Q: What does harmonic transition-state theory on r2SCAN+rVV10//rev-vdW-DF2 give for the reaction Rh(C2H4)2(Cp)* + H* → Rh(C2H4)2* + CpH* on Rh(211) (remark: the same calculation in rev-vdW-DF2 missed its lab check on barriers; only an estimate, as no saddle converged; the slab's lower magnetic state isn't used)?
A: The log10(kf/s⁻¹) at 200 °C, per site at unit coverages is 4.7, the log10(kf/s⁻¹) at 300 °C, per site at unit coverages is 6.2 and the log10(kf/s⁻¹) at 400 °C, per site at unit coverages is 7.4.

Task: estimate the harmonic transition-state theory on RPBE//rev-vdW-DF2 result for O* + HF* → F* + OH* on Ru(0001).
Answer: log10(kf/s⁻¹) at 200 °C, per site at unit coverages 9.6, log10(kf/s⁻¹) at 300 °C, per site at unit coverages 9.9, log10(kf/s⁻¹) at 400 °C, per site at unit coverages 10.1 and 300 °C reverse rate constant per site at unit coverages, log10(k/s⁻¹) 11.8

Q: What does harmonic transition-state theory on RPBE//rev-vdW-DF2 give for the reaction Al(acac)(CH3)2* → Al(acac)(CH3)* + CH3* on Mo(111) (acac: acetylacetonate)?
A: The decadic logarithm of the forward rate coefficient in s⁻¹ at 200 °C is 10.6, the decadic logarithm of the forward rate coefficient in s⁻¹ at 300 °C is 11.2, the decadic logarithm of the forward rate coefficient in s⁻¹ at 400 °C is 11.6, the 300 °C reverse rate constant per site at unit coverages, log10(k/s⁻¹) is 7.0 and the log10 of the reaction probability per gas-surface collision at 300 °C is -0.8.

Task: estimate the harmonic transition-state theory on rev-vdW-DF2 result for CHCHCCCHCHC(ads) → CCHCHC(ads) + CHCHC(ads) on Ir(211) (remark: this method missed its lab check on barriers).
Answer: decadic logarithm of the forward rate coefficient in s⁻¹ at 200 °C 0.8, decadic logarithm of the forward rate coefficient in s⁻¹ at 300 °C 3.0, decadic logarithm of the forward rate coefficient in s⁻¹ at 400 °C 4.5 and 300 °C reverse rate constant per site at unit coverages, log10(k/s⁻¹) -3.9

Task: estimate the harmonic transition-state theory on optB88-vdW//rev-vdW-DF2 result for the reaction Ni(CH2CHCH2)(Cp)* → Ni(CH2CHCH2)* + (Cp)* on Ni(111) (remark: the same calculation in rev-vdW-DF2 missed its lab check on barriers; the saddle is mainly another motion than the bond's breaking).
Answer: decadic logarithm of the forward rate coefficient in s⁻¹ at 200 °C 8.0, decadic logarithm of the forward rate coefficient in s⁻¹ at 300 °C 8.7, decadic logarithm of the forward rate coefficient in s⁻¹ at 400 °C 9.2, 300 °C reverse rate constant per site at unit coverages, log10(k/s⁻¹) -4.9 and log10 of the reaction probability per gas-surface collision at 300 °C -0.1

Q: What does harmonic transition-state theory on rev-vdW-DF2 give for the dissociation of adsorbed CH3CHC into adsorbed CH2CHC and H on the Ni/Si-terminated NiSi(111) surface (remark: this method missed its lab check on barriers)?
A: The decadic logarithm of the forward rate coefficient in s⁻¹ at 200 °C is 1.5, the decadic logarithm of the forward rate coefficient in s⁻¹ at 300 °C is 3.5, the decadic logarithm of the forward rate coefficient in s⁻¹ at 400 °C is 5.0 and the 300 °C reverse rate constant per site at unit coverages, log10(k/s⁻¹) is 2.7.

Q: What does harmonic transition-state theory on rev-vdW-DF2 give for the reaction Ir(Cp)* → Ir* + (Cp)* on Si-terminated IrSi(011) (axes b < a < c) (remark: this method missed its lab check on barriers; a much lower path may exist; DFT didn't follow the whole path)?
A: The decadic logarithm of the forward rate coefficient in s⁻¹ at 200 °C is -7.5, the decadic logarithm of the forward rate coefficient in s⁻¹ at 300 °C is -4.1, the decadic logarithm of the forward rate coefficient in s⁻¹ at 400 °C is -1.7 and the 300 °C reverse rate constant per site at unit coverages, log10(k/s⁻¹) is 8.3.

Task: estimate the harmonic transition-state theory on rev-vdW-DF2 result for SiHOCH(CH3)2* dissociation into SiOCH(CH3)2* and H* on the Si-terminated C49-TiSi2(021) surface (a < c < b) (remark: this method missed its lab check on barriers; the surface itself rearranges).
Answer: decadic logarithm of the forward rate coefficient in s⁻¹ at 200 °C 12.6, decadic logarithm of the forward rate coefficient in s⁻¹ at 300 °C 12.9 and decadic logarithm of the forward rate coefficient in s⁻¹ at 400 °C 13.0

Task: estimate the harmonic transition-state theory on rev-vdW-DF2 result for the elementary step SiHI2* + * → SiHI* + I* on tetragonal WSi2(112) with Si termination (remark: this method missed its lab check on barriers; the path may rise further; only an estimate, as no saddle converged).
Answer: decadic logarithm of the forward rate coefficient in s⁻¹ at 200 °C 8.5, decadic logarithm of the forward rate coefficient in s⁻¹ at 300 °C 9.1, decadic logarithm of the forward rate coefficient in s⁻¹ at 400 °C 9.6 and 300 °C reverse rate constant per site at unit coverages, log10(k/s⁻¹) 4.4

Task: estimate the harmonic transition-state theory on RPBE//rev-vdW-DF2 result for H* + SiCl* → Si* + HCl* on Co(0001) (remark: the path may rise further; only an estimate, as no saddle converged).
Answer: log10(kf/s⁻¹) at 200 °C, per site at unit coverages -13.3, log10(kf/s⁻¹) at 300 °C, per site at unit coverages -8.4, log10(kf/s⁻¹) at 400 °C, per site at unit coverages -4.9 and 300 °C reverse rate constant per site at unit coverages, log10(k/s⁻¹) 6.5

Task: estimate the harmonic transition-state theory on rev-vdW-DF2 result for the elementary step *PH → *H + *P on the Al/Ni-terminated (110) surface of NiAl (remark: this method missed its lab check on barriers).
Answer: decadic logarithm of the forward rate coefficient in s⁻¹ at 200 °C 10.7, decadic logarithm of the forward rate coefficient in s⁻¹ at 300 °C 11.3, decadic logarithm of the forward rate coefficient in s⁻¹ at 400 °C 11.6 and 300 °C reverse rate constant per site at unit coverages, log10(k/s⁻¹) 9.4